* Si, O in an interstitial position complexed with Zn at a substitutional site, total spin moment of 0 μB in the 0 charge state and 1 μB in the -1 charge state, with a metastable structure in the 0 charge state: HISS (remark: such values missed their lab check) relaxation energy (charge 0, from the geometry of charge -1) 0.38 eV, Huang Rhys factor (charge 0, from the geometry of charge -1) 26, effective phonon energy (charge 0, along the 0/-1 configuration coordinate) 14 meV, relaxation energy (charge -1, from the geometry of charge 0) 0.41 eV, Huang Rhys factor (charge -1, from the geometry of charge 0) 25, effective phonon energy (charge -1, along the 0/-1 configuration coordinate) 16 meV
* glassy Nb2O5, one triplet O2 molecule, at one cell's bottleneck, in a ring of 6 Nb and 6 O atoms, centred 2.33 Å from the nearest atom of the undisturbed glass, closest contact O to O 2.57 Å: r2SCAN+rVV10 (remark: a learned potential made the glass; bonds of the glass change; the search can miss sites where the gas takes an electron or reacts) length of the hop over the barrier 5.0 Å, largest net move of an atom of the glass in the hop over the barrier 0.7 Å, barrier of that single hop from its shallower side (at coarser settings) 0.35 eV, barrier of that single hop from its deeper side (at coarser settings) 0.62 eV